First-principles data

Formula & System & Theory & Remark & (+1/0) charge transition level above the a-InGaZn4O7 VBM [eV] \\
\hline
hydrogen interstitial near the heterointerface of an amorphous HfO2 film on amorphous InGaZn4O7 & 3.4 Å into the amorphous InGaZn4O7 from interface 1, bonded to 1 O at charge +1, bonded to 2 Zn at charge -1 & TASK & one site in one model; one charge is only metastable; a charge may be bound only by the small cell; the same calculation in HSE06 missed its lab check & 4.59 \\